Computed values

DFT (r2SCAN) run on YCu3V4O12 (Im-3) (remark: with most of the surface rearranged) finished: degree of elongation of the equilibrium particle shape = 1, flatness of the crystal's equilibrium form = 1, mean surface energy of the equilibrium morphology = 1.13 J/m2, E_form (5 nm NP) = -2.198 eV/atom, sphericity of the equilibrium crystal shape = 0.96
DFT (r2SCAN) run on As2ScTi3 (I4mm) finished: degree of elongation of the equilibrium particle shape = 1, flatness of the crystal's equilibrium form = 1.059, mean surface energy of the equilibrium morphology = 1.49 J/m2, E_form (5 nm NP) = -0.813 eV/atom, sphericity of the equilibrium crystal shape = 0.93